Calculated properties

- Co1 Ru1 Si4 in R$\bar{3}$m, external pressure of 16 GPa: PBEsol volume 12.7 Å³ per atom
- Cs3ScBr6 in Fm-3m: PBEsol volume 41.9 Å³ per atom